Computed values

a-HfO₂ with OH at 6.7 per 100 Å², recoil ejection of Hf(OH) from the surface, COM kick to Hf(OH) along the outward normal, 6 Hf-O bonds to slab, group's Hf at depth 2.22 Å from topmost atom, A_cell = 1.19 nm², T = 0 K; DFT (r2SCAN) (remark: a learned potential made the glass; on a coarse k-mesh that may miss the band edges); calculated band gap of the slab (before the kick) 4.29 eV